First-principles data

Within r²SCAN+rVV10, the etch step (*O)3HfF + H2O(g) → (*O)2HfF(OH)···*OH (H2O adding across the Hf-O back bond; Hf in place of the reacting Si atom) on (101)-oriented α-cristobalite SiO2 with 4.9 single surface silanol groups per square nanometer (periodic slab with a lateral area of 1.63 nm²) (remark: not checked against measurements) is found to have an adsorption energy ΔE_ads of the unreacted species (more negative = more strongly bound) of -1.16 eV, a relative energy of the product (separated reactants = 0) of -0.44 eV and a reaction energy from separated reactants to product at the most favorable site found of -0.81 eV.
Within ωB97M-V//r²SCAN+rVV10, Hf(NMe2)4 adsorbed on a free monolayer of WS2 (coverage 0.72 per nm², intact) (remark: not checked against measurements) is found to have an adsorption energy, negative when adsorption is favourable of -0.87 eV.
An O atom (bonded to 2 In, 1 Ga and 1 Zn; 2.84 Å from the defect) at an O vacancy holding one H (charge -1; as H on metal; the missing O was bonded to 1 In, 1 Ga and 1 Zn; nearest metals In at 1.7 Å, In at 2.0 Å, In at 2.3 Å, Zn at 2.3 Å and Zn at 3.7 Å) in amorphous 5:1:6 indium-gallium-zinc oxide was studied in HSE06 on r²SCAN geometries (remark: such values missed their lab check; a learned potential made the glass; the structure isn't a minimum in HSE06; metals trap two of the electrons, and in HSE06 such forms are almost never as stable as charge +1), where its electric quadrupole coupling constant C_Q of the O-17 nucleus equals 3.30 MHz.
Within r²SCAN on PBEsol geometries, Ge substituting for Ru at an ⟨a⟩-type edge dislocation on the prismatic plane in Ru [P63/mmc] (dislocation with 1/3⟨11-20⟩ Burgers vector on the (1-100) slip plane, line sense along [0001], supercell length 8.5 Å per defect along the line) (remark: this method missed its lab check in other metals) is found to have a binding energy to the dislocation (positive = attractive) of 1.32 eV.